* YPd2Ga3 in P6/mmm, No. 191: r²SCAN Re εr at 633 nm wavelength -3.2, ε″(633 nm) 17
* La2Au3Zn in Fmmm, No. 69: r²SCAN Re εr at 633 nm wavelength -11, ε″(633 nm) 8.8
* Sr2RhIrZn6 in R-3m, No. 166: r²SCAN Re εr at 633 nm wavelength 2.5, ε″(633 nm) 9.8
* TaNb6 in I4/mmm: r²SCAN Re εr at 633 nm wavelength -1.9, ε″(633 nm) 16
* MnCu5Sn2 in P4/mmm, No. 123: r²SCAN Re εr at 633 nm wavelength -8.2, ε″(633 nm) 17
* Nb3V8Mo in P3m1, No. 156: r²SCAN Re εr at 633 nm wavelength 2.3, ε″(633 nm) 40
* Y3Au2In9 in Immm, No. 71: r²SCAN Re εr at 633 nm wavelength -5.4, ε″(633 nm) 28
* Ra2PdO4 in I4/mmm, No. 139: r²SCAN Re εr at 633 nm wavelength 0.74, ε″(633 nm) 3.3
* CaRh3Si2 in P6/mmm: r²SCAN Re εr at 633 nm wavelength -4.5, ε″(633 nm) 16
* Ba3Ag3In8 in Immm, No. 71: r²SCAN Re εr at 633 nm wavelength -5.6, ε″(633 nm) 23
* CrRuRh2 in I4/mmm: r²SCAN Re εr at 633 nm wavelength -21, ε″(633 nm) 44
* Sr2AuSi2 in C2/m, No. 12: r²SCAN Re εr at 633 nm wavelength 7.8, ε″(633 nm) 11
* YNiIr2Al4 in R-3m, No. 166: r²SCAN Re εr at 633 nm wavelength -0.99, ε″(633 nm) 14
* Ti2AuAl2 in P4/mbm, No. 127: r²SCAN Re εr at 633 nm wavelength 3.1, ε″(633 nm) 24
* Ti3MoPd in Cmcm, No. 63: r²SCAN Re εr at 633 nm wavelength -3.0, ε″(633 nm) 35
* Y6Ru2In in Immm, No. 71: r²SCAN Re εr at 633 nm wavelength 0.78, ε″(633 nm) 21